crystal & theory & remark & reaction enthalpy at 298 K [eV] \\
\hline
reaction MoO2F2(g) + CH3OH(g) → Mo(s) + CO2(g) + H2O(g) + 2 HF(g) & CCSD(T) with measured sublimation enthalpies & - & -0.30 \\
reaction Ir(CH2CHCHCH2)Cp(g) + 3 CH3OH(g) → Ir(s) + 9/2 C2H2(g) + 3 CO(g) + 7 H2(g) & ωB97M(2) with measured sublimation enthalpies & the same calculation in ωB97M-V missed its lab check & 11.86 \\
reaction Rh(C2H4)2Cp(g) + 5/4 (CH3)3CNH2(g) → Rh(s) + 51/8 C2H4(g) + 5/4 HCN(g) & CCSD(T) with measured sublimation enthalpies & - & 4.43 \\
reaction Ru(MeCp)2(g) + 31/2 O2(g) → Ru(s) + 12 CO2(g) + 7 H2O(g) & CCSD(T) with measured sublimation enthalpies & - & -68.51 \\
reaction 3 IrCp(CO)2(g) + 5/3 Si3H8(g) → Ir3Si5(s) + 3 CpH(g) + 6 CO(g) + 31/6 H2(g) & ωB97M(2) with measured sublimation enthalpies and rev-vdW-DF2's formation energy of the solid & the same calculation in ωB97M-V missed its lab check & -1.62 \\